Simulation summary

Task: estimate the rev-vdW-DF2 result for a Br dopant on a S site (site 2 of 3) in Zr2S3Te (C2/m, no. 12) (1-in-18 replacement) (remark: doubtful: it includes the strain energy of another functional's geometry).
Answer: substitutional energy 0.07 eV

Q: What does DFT-PBEsol give for AlPt2Hf2Sb (Fdd2, no. 43)?
A: The computed widest gap in the density of states around EF is 1.012 eV and the computed E_gap (HOMO-LUMO) is 1.012 eV.

Q: What does hybrid DFT (HSE06) give for CoMn2B2 (Cmmm, no. 65)?
A: The density of states within about 0.4 eV of the Fermi energy is 0.236 states/eV per atom, the spin polarisation of the electronic states near the Fermi level is 34.56 % and the largest on-site spin moment is 2.977 Bohr magnetons.

Task: estimate the DFT-PBEsol result for a neutral As vacancy (next to 2 Al and 2 Ga) in AlGa3PAs3 (Pc, no. 7) (relative to the pure elements, supercell of 32 atoms).
Answer: formation energy 2.26 eV

Q: What does DFT (r2SCAN) give for a neutral Y vacancy in Ga4Fe4Y3 (I-42m, no. 121) (supercell of 33 atoms)?
A: The density of states within about 0.4 eV of the Fermi energy is 0.651 states/eV per atom and the spin polarisation of the electronic states near the Fermi level is -10.69 %.

Task: estimate the hybrid DFT (HSE06) result for D022 Pd3Nb.
Answer: density of states within about 0.4 eV of the Fermi energy 0.356 states/eV per atom

Q: What does DFT (LDA) give for a Zn dopant on a Hg site in HgCu2O4 (I4_1/a, no. 88) (1-in-4 replacement)?
A: The computed E_gap (HOMO-LUMO) is 0.169 eV.

Task: estimate the PET-OMat-S (machine-learned potential) result for Sc2AsSb (R-3m, no. 166).
Answer: lowest q = 0 optical phonon frequency ν_opt (minus sign if imaginary) 134.1 cm^-1

Task: estimate the DFT (r2SCAN) result for a Ga dopant on a Sn site (next to 12 Nb) in Sn3Nb10Ta2As (Pmmm, no. 47) (1-in-6 replacement).
Answer: density of states within about 0.4 eV of the Fermi energy 0.966 states/eV per atom

Task: estimate the DFT-PBEsol result for Sn2Mg2Ca2Ba (R-3m, no. 166).
Answer: density of states within about 0.2 eV of the Fermi energy 0.256 states/eV per atom, isotropic shear modulus μ (Hill approximation) 24.33 GPa, E_VRH 58.54 GPa, elastic stiffness constant C11 71.61 GPa, elastic stiffness constant C12 16.34 GPa and elastic stiffness constant C13 17.54 GPa

Task: estimate the DFT-PBEsol result for Ga5Zr3 (100) (Cmcm, no. 63) (8.8-Å-thick slab).
Answer: workfunction 3.93 eV

Q: What does DFT (r2SCAN) give for a neutral As-on-P antisite defect in In4PAs2Sb (P-42m, no. 111) (supercell of 32 atoms)?
A: The mean radial displacement of the defect's first coordination shell (positive outward) is 0.065 angstrom and the maximum host-atom displacement Δr_max is 0.065 angstrom.

Task: estimate the DFT-PBEsol result for a Ga dopant on a Cu site in Cu2Na3SbO6 (C2/m, no. 12) (1-in-6 replacement) (remark: not the ground state).
Answer: net magnetic moment of the simulation cell (spin only) 4 Bohr magnetons and largest on-site spin moment 0.529 Bohr magnetons

Task: estimate the DFT (r2SCAN) result for VNb2TaN4 (P3m1, no. 156).
Answer: a 2.905 angstrom and length of lattice vector c 11.27 angstrom

Task: estimate the AM05 result for a Se dopant on a S site in Cu3CsS2 (P-3m1, no. 164) (1-in-12 replacement) (remark: doubtful: it includes the strain energy of another functional's geometry).
Answer: substitutional energy 0.26 eV

Task: estimate the SOGGA result for Mg4Ra4Sb3PH4 (P3m1, no. 156).
Answer: E_form -0.67 eV per atom

Q: What does PET-OMat-S (machine-learned potential) give for Ga4Ti2Sc (101) (I4/mmm, no. 139) (4.2-Å-thick slab)?
A: The surface energy is 1.28 J/m^2.

Q: What does BEEF-vdW give for a neutral Cs vacancy in Cs2TlCl5 (I4mm) (32-atom cell, from the pure elements) (remark: doubtful: it includes the strain energy of another functional's geometry)?
A: The formation energy is 5.56 eV.

Q: What does vdW-DF2 give for Ni2LaGeSb (P4/nmm, no. 129)?
A: The computed band gap is 0.00 eV.

Q: What does DFT-PBEsol give for a Sb dopant on a Sn site in SnSr4O6 (R-3c, no. 167) (1-in-4 replacement)?
A: The net magnetic moment of the simulation cell (spin only) is 0.926 Bohr magnetons and the largest on-site spin moment is 0.164 Bohr magnetons.

Q: What does hybrid DFT (HSE06) give for the (001) surface of Sr2SiO4 (Fddd) (9.7 Å film)?
A: The ionization energy is 6.75 eV.

Task: estimate the r2SCAN+SOC result for a W dopant on a Ti site (site 1 of 5) in Ta3Ti5N4 (P4mm, no. 99) (1-in-20 replacement).
Answer: density of states within about 0.4 eV of the Fermi energy 0.620 states/eV per atom

Q: What does DFT (LDA) give for a neutral B vacancy (next to 4 P) in Al3B3P4As2 (P3m1) (48-atom cell) (remark: doubtful)?
A: The net magnetic moment of the simulation cell (spin only) is 0.332 Bohr magnetons and the largest on-site spin moment is 0.067 Bohr magnetons.

Q: What does DFT (r2SCAN) give for the (101) surface of K2RuCl4Br2 (I4/mmm) (11.4 Å film)?
A: The average nearest-neighbour interatomic distance is 2.582 angstrom, the vertical distance between the film's topmost and bottommost nuclei is 9.131 angstrom and the shortest interatomic distance is 2.329 angstrom.